First-principles data

crystal, space group, case, method, result
Mn3Ge, P63/mmc, -, MACE-MPA-0 (machine-learned potential), ΔEf -0.11 eV atom⁻¹
monoclinic NaOH, "P21/m, no. 11", uniaxially strained by -2% along [100], DFT (PBE), longest center-to-vertex distance in the Na coordination polyhedron 2.430 Å; strain averaged over the two transverse directions 0.575 %
ZrTiTa2Si2, Amm2, at 3 GPa, DFT (LDA), calculated energy gap 0.00 eV
SnGe, "I-4m2, no. 119", +1.6% equibiaxial strain in (001), DFT (PBEsol), average volume per atom 29.1 Å³/atom